Computed values

Compound & Space group & Case & Functional & Density of states within about 0.2 eV of the Fermi level [states/eV per atom] \\
\hline
Ca$_{2}$Mg$_{2}$Cu & R$\bar{3}$m & - & r2SCAN-L & 0.529 \\
La$_{2}$Fe$_{2}$P$_{2}$N (110) & C2/m & thickness t = 6.9 Å & PBEsol & 0.679 \\